Calculated properties

| formula | space group | system | functional | remark | result | measured |
|---|---|---|---|---|---|---|
| La2Ga2Si3 | C2/m, monoclinic | - | r2SCAN, quasi-harmonic to first order | - | r2SCAN-calculated average linear thermal expansivity at T = 300 K 11.61 ppm/K; r²SCAN mean coefficient of linear thermal expansion (CLTE) between 300 and 1000 K 12.3 ppm/K; r2SCAN Grüneisen parameter γ at 300 K 1.44; thermal pressure coefficient αK_T at 300 K calculated with r²SCAN 2.45 MPa/K | - |
| Hf2Ni2Rh4B | I4/mmm, tetragonal | (213)-oriented surface | r²SCAN | - | surface energy per unit area 2.7 J m-2 | - |
| Ta2Se3 | P21/m, monoclinic | - | r²SCAN | - | rms group velocity of electrons at the Fermi energy 2.92 10⁵ m/s; ω_p,a 1.61 eV; b-axis plasma frequency 2.77 eV; intraband plasma frequency for c-axis polarisation 1.41 eV | - |
| ω-IrCu2Al7 | - | (113)-oriented surface | r²SCAN | - | surface energy per unit area 1.4 J m-2 | - |
| neodymia | P-3m1, trigonal | - | HSE06 | - | ρ 7.25 g/cm^3; E_compound − E_competing phases 27 meV/atom | density = 7.24 g/cm³ (293 K) |
| Sc8RuAg2 | C2/m | (40-3) surface | r²SCAN | - | surface energy per unit area 1.3 J m-2 | - |
| barium tritelluride | P-421m, tetragonal | (100)-oriented surface | r2SCAN+rVV10 | - | surface energy per unit area 0.4 J m-2 | - |
| Pr4SnTe3 | I4/mmm, tetragonal | - | r²SCAN | 4f moments left out | net magnetization 0.0 μB per atom | - |
| α-Sr3(PO4)2 | R-3m | - | r2SCAN, without spin-orbit coupling, over all directions | - | conduction-band effective mass 0.47 m_0 | - |
| Cu2ZnSiTeS3 | Cm | - | TASK | - | calculated direct–fundamental bandgap difference (TASK) 0.03 eV | - |
| chalcopyrite zinc tin diphosphide | I-42d, tetragonal | - | HSE06 | - | calculated minimum direct band gap 1.73 eV; calculated band gap in the presence of spin-orbit coupling 1.70 eV | band gap = 1.45 eV (298 K) |
| Y4Pd3Ga16 | P4/mmm, tetragonal | - | r²SCAN | - | width of the photon-energy interval showing hyperbolic behaviour 0.00 eV; CIE 1976 a,b chroma 1; perceptual lightness L* 83; color coordinate a* 1; CIE 1976 colour parameter b* 0.0; minimum principal-axis plasma energy ħω_p,min 2.45 eV | - |
| LaCuSbO | P4/nmm, tetragonal | - | linear response in r2SCAN | - | λ_ep (r2SCAN) 0.56 | - |
| SbS2 | C2/m | - | phonons at Γ and the response to a field (r2SCAN+rVV10) | - | effective polar optical phonon energy 27 meV | - |
| PdTeBr2 | P-1 | - | a photodiode's simulation (drift-diffusion, with HSE06's gap and carriers and r2SCAN+rVV10's spectrum) | for evenly absorbed light, since the calculation absorbs none | photodiode 3 dB bandwidth 4.72 GHz; saturation photocurrent density 3482.1 A/cm² | - |
| Sc2Ti2O7 | C2/m, monoclinic | - | DD-RSH-CAM | - | calculated band-gap energy 7.1 eV | - |
| Cs2Ag2HfS4 | C222, orthorhombic | - | PBEsol, with HSE06's band energies | - | ambipolar charge-carrier mobility (μ_amb) 13.4 cm2/V·s | - |
| Cd5SeS4 | R3m | - | r²SCAN | - | ρ 4.90 g/cm^3; E_compound − E_competing phases 7 meV/atom; cohesive energy 2.76 eV/atom | - |
| KFeCr2O8 | C2/m | - | r2SCAN+U | - | atomic volume 15 Å³ per atom | - |
| Y3Co3Ga8 | Immm, orthorhombic | - | r²SCAN | - | middle principal plasma frequency normalised by the highest 0.65; solar absorptance α_s (flat surface) 45 %; visible light transmittance of a film 200 nm thick 0.00 %; plasmonic FOM (−Re ε/Im ε) at 555 nm 0.00; reflectance at 555 nm 53 %; 555 nm reflectivity contrast between light polarizations 5 points | - |
| cubic BaVO3 | - | - | r²SCAN | - | atomic volume 12 Å³ per atom | - |
| CaPdCu | Imma | - | r²SCAN | - | ρ 6.57 g/cm^3; cohesive energy 3.85 eV/atom; DOS at E_F 0.288 per eV per atom | - |
| Ca2HoTaO6 | P21/c, monoclinic | (10-1)-oriented surface | r²SCAN | - | surface energy per unit area 1.3 J m-2 | - |
| Tb2Mg | I4/mmm, tetragonal | (101)-oriented surface | r²SCAN | - | surface energy per unit area 1.0 J m-2 | - |
| distorted infinite-layer CaFeO2 | - | temperature: 300 | r²SCAN | - | four-phonon scattering rate of heat-carrying phonons normalized to their total rate at 300 K (Boltzmann equation, r2SCAN functional) 8.0 %; thermal-conductivity-weighted median phonon mean free path at 300 K from r2SCAN BTE calculations 19.0 nm | - |
| CaPtAl6 | P4/mmm, tetragonal | (001)-oriented surface | r²SCAN | - | work function 3.4 eV | - |
| B3 aluminium phosphide | - | - | r²SCAN | - | r2SCAN phonon thermal conductivity in the a direction at 300 K from Boltzmann transport theory 106.58 W/(m K); BTE-calculated b-direction phonon thermal conductivity κ_ph at 300 K in r2SCAN 106.58 W/(m K); lattice contribution to the c-axis thermal conductivity at 300 K from Boltzmann transport theory at the r2SCAN level 106.58 W/(m K); thermal-conductivity-weighted median phonon mean free path at 300 K from r2SCAN BTE calculations 192.4 nm; isotopically pure average lattice thermal conductivity at 300 K (r2SCAN, BTE) 106.58 W/(m K); four-phonon scattering rate of heat-carrying phonons normalized to their total rate at 300 K (Boltzmann equation, r2SCAN functional) 8.0 % | thermal conductivity = 0.9 W/(cm K), or 90 W/(m K) (zincblende), thermal conductivity = 0.9 W/(cm K) (300 K) |
| CuHg2AlSe4 | I-42m, tetragonal | - | HSE06 with spin-orbit coupling | - | ΔE_g (smallest vertical gap minus band gap, HSE06 with SOC) 0.00 eV; E_g(HSE06) − E_g(HSE06+SOC) 0.09 eV | - |
| FeIr5 | Cmmm, orthorhombic | - | r²SCAN | - | width of the photon-energy interval showing hyperbolic behaviour 0.00 eV; CIE 1976 a,b chroma 1; perceptual lightness L* 89.1; color coordinate a* 0.00; CIE 1976 colour parameter b* 1; minimum principal-axis plasma energy ħω_p,min 4.02 eV | - |
| elemental silicon-I | - | (100)-oriented surface | r²SCAN | - | ionization potential 5.1 eV | ionisation energy = 5.3 eV (diamond, single crystal, (100) face, clean 2x1 reconstructed surface) |
| BaMgCrF7 | P21/c, monoclinic | - | r2SCAN+U | - | B_0 64 GPa | - |
| yttrium sesquitelluride | Fddd, orthorhombic | - | r²SCAN | - | formation energy per atom -1.7 eV/atom | - |